With rev-vdW-DF2, we obtain for an ordered monolayer of the phosphonic acid C12H11O3P (R-PO(OH)2 → RPO3H* + H*, R = biphenyl-4-yl, H* on a surface anion) on clean rutile SnO2(110) slab (Γ = 2.33 molecules nm⁻², 1/cell) (remark: this kind of calculation missed its lab check; sensitive to the slab's thickness; protons moved, so the layer isn't quite the equation's product) a coating thickness t (highest atom of the surface before coating to highest atom of the monolayer, H ignored) of 6.6 Å.